Calculated properties

wurtzite GaP (P63mc), +0.75% biaxial strain in the (10-10) plane
functional: DFT-PBEsol
lowest optical phonon at the zone centre (negative if imaginary): 75.71 cm⁻¹